Calculations on a (110) slab of cubic TiNaCs2Cl6 (Fm-3m) (d_slab = 14.6 Å) with PBEsol yield a net magnetization of 0.10 μB per atom.

Calculations on a (110) slab of tetragonal Co4Mn (I4/m) (d_slab = 3.9 Å) with HSE12 yield a net magnetization of 2.49 μB per atom.

Calculations on a slab cut parallel to the (110) plane of AlCr (approximately 11 Å thick, with Zn on the outermost Al sites) with LDA (remark: doubtful) yield a net magnetization of 0.23 μB per atom.

Calculations on the (111) surface of CoPt3 (Pm-3m) (8.8 Å film) with r²SCAN (remark: doubtful) yield a net magnetization of 0.79 μB per atom.

With HSE06, we obtain for a (110) slab of tetragonal FeMn4Ta5 (P4/mmm) (d_slab = 8.6 Å) a net magnetization of 0.59 μB per atom.

With HSE06, we obtain for tetragonal MnKTe2 (I-4m2) a net magnetization of 1.00 μB per atom.

With r2SCAN+rVV10, we obtain for monoclinic Cu6PtNiCo2 (Pm) a net magnetization of 0.35 μB per atom.

Calculations on rhombohedral Eu2PBr (R-3m) with PBEsol+SOC yield a net magnetization of 3.45 μB per atom.

Calculations on tetragonal SnNi2U2 (P4/mbm) with BEEF-vdW yield a net magnetization of 0.39 μB per atom.

Calculations on a (100) slab of tetragonal PuOCl (P4/nmm) (d_slab = 9.8 Å) with r²SCAN yield a net magnetization of 1.67 μB per atom.

Calculations on cubic AlMn2Mo (Fm-3m) with LDA (remark: doubtful) yield a net magnetization of 1.23 μB per atom.

With r²SCAN, we obtain for a (010) slab of monoclinic NbFeSr2O6 (P21/c) (d_slab = 5.6 Å) (remark: not the ground state) a net magnetization of 0.50 μB per atom.

With r²SCAN, we obtain for a (010) slab of orthorhombic Cu2Pt3Fe (Cmmm) (d_slab = 17.5 Å) a net magnetization of 0.74 μB per atom.

Calculations on trigonal VZnInF6 (P312) with PBEsol+U yield a net magnetization of 0.22 μB per atom.

With PBEsol, we obtain for the (010) surface of U2SbAsSe2 (P21/m) (6.0 Å film) a net magnetization of 0.78 μB per atom.

Calculations on the (110) surface of MoO2 (Fm-3m) (8.7 Å film) with PBEsol (remark: doubtful: two programs disagree under PBEsol) yield a net magnetization of 0.66 μB per atom.